{"formula": "gaseous ZnMe(CH2Ph)", "case": "name: (benzyl)(methyl)zinc", "xc": "binary-encounter-Bethe (BEB) theory on G0W0 levels//ωB97X-D3(BJ)", "remark": "not checked against measurements", "electron energy E_max at peak ionization cross section [eV]": 74}
{"formula": "RhCl(PF3)2(ads) on O-precovered Rh(211) with an O areal density of 7.9 × 10^14 cm⁻²", "case": "simulation cell of 1.78 nm² in the surface plane", "xc": "rev-vdW-DF2", "remark": "the surface itself rearranges; the layer rearranges into a higher form than its reference, and a lower one may exist; it may split as it lands", "shortest bond between an Rh atom of the adsorbate and an Rh atom of the surface [angstrom]": 2.62, "shortest Cl-Rh distance (adsorbate Cl, surface Rh) [angstrom]": 2.46, "shortest P-Rh distance (adsorbate P, surface Rh) [angstrom]": 2.46, "rhodium–chlorine bond length in the adsorbate [angstrom]": 2.46, "r_max(Rh–P), adsorbate-internal bonds [angstrom]": 2.28, "r_max(F–P), adsorbate-internal bonds [angstrom]": 1.61}